Calculated properties

We ran HISS on a Mg-on-Si substitution in β-silicon carbide (net spin 3 μB at charge +1 and 2 μB at charge 0) (remark: such values missed their lab check) and found that its relaxation energy (charge +1, from the geometry of charge 0) is 0.41 eV, its Huang Rhys factor (charge +1, from the geometry of charge 0) is 6.3, its effective phonon energy (charge +1, along the +1/0 configuration coordinate) is 58 meV, its relaxation energy (charge 0, from the geometry of charge +1) is 0.46 eV, its Huang Rhys factor (charge 0, from the geometry of charge +1) is 6.4 and its effective phonon energy (charge 0, along the +1/0 configuration coordinate) is 66 meV.
We ran HSE06 on Ca on Hf's site next to interstitial F in monoclinic HfO2 [P21/c] (net spin 1 μB at charge -2 and 0 μB at charge -3, in a metastable form at charge -3) (remark: one charge is never the lowest (negative U); such values missed their lab check) and found that its relaxation energy (charge -2, from the geometry of charge -3) is 1.52 eV, its Huang Rhys factor (charge -2, from the geometry of charge -3) is 42, its effective phonon energy (charge -2, along the -2/-3 configuration coordinate) is 32 meV, its relaxation energy (charge -3, from the geometry of charge -2) is 1.84 eV, its Huang Rhys factor (charge -3, from the geometry of charge -2) is 52 and its effective phonon energy (charge -3, along the -2/-3 configuration coordinate) is 32 meV.
When the Sn–vacancy pair in diamond (carbon) (net spin 1 μB at charge +1 and 2 μB at charge 0) is calculated with HSE06 (remark: such values missed their lab check), the relaxation energy (charge +1, from the geometry of charge 0) is 0.05 eV, the Huang Rhys factor (charge +1, from the geometry of charge 0) is 0.41, the effective phonon energy (charge +1, along the +1/0 configuration coordinate) is 115 meV, the relaxation energy (charge 0, from the geometry of charge +1) is 0.05 eV, the Huang Rhys factor (charge 0, from the geometry of charge +1) is 0.41 and the effective phonon energy (charge 0, along the +1/0 configuration coordinate) is 117 meV.
We ran DD-r²SCAN on W on Al's site in wurtzite AlN [P63mc] (net spin 4 μB at charge -1 and 5 μB at charge -2) (remark: such values missed their lab check) and found that its relaxation energy (charge -1, from the geometry of charge -2) is 1.12 eV, its Huang Rhys factor (charge -1, from the geometry of charge -2) is 48, its effective phonon energy (charge -1, along the -1/-2 configuration coordinate) is 20 meV, its relaxation energy (charge -2, from the geometry of charge -1) is 0.96 eV, its Huang Rhys factor (charge -2, from the geometry of charge -1) is 41 and its effective phonon energy (charge -2, along the -1/-2 configuration coordinate) is 20 meV.